r²SCAN+rVV10 predicts that AuGe2SbTe4 (Cmmm) has a magnetic moment of 0.00 μB/atom.
r²SCAN+D4 predicts that Ti5Se8 (C2/m) (remark: the magnetic order is undecided) has a magnetic moment of 0.00 μB/atom.
r²SCAN predicts that orthorhombic MoRe₃Al₂B₄ (#38) has a magnetic moment of 0.00 μB/atom.
r²SCAN+rVV10 gives cubic ScRu₂Sb (#225) a magnetic moment of 0.00 μB/atom.
r²SCAN+D4 gives monoclinic zinc tungstate a magnetic moment of 0.00 μB/atom.
r²SCAN+rVV10 gives chalcopyrite ZnGeP2 (I-42d) a magnetic moment of 0.00 μB/atom.
r²SCAN predicts that orthorhombic RbBOF₂ (#36) has a magnetic moment of 0.00 μB/atom.
r²SCAN predicts that Li2MgSi (Fm-3m) has a magnetic moment of 0.00 μB/atom.
r²SCAN predicts that tetragonal KCO (#139) has a magnetic moment of 0.00 μB/atom.
r²SCAN+U gives NiSiF6 (R-3) (remark: the magnetic order is undecided) a magnetic moment of 0.25 μB/atom.
r²SCAN predicts that orthorhombic Li₂ZnGeO₄ (lithium zinc germanate) (#36) has a magnetic moment of 0.00 μB/atom.
r²SCAN+rVV10 gives CsNb6Se8 (P-3) a magnetic moment of 0.00 μB/atom.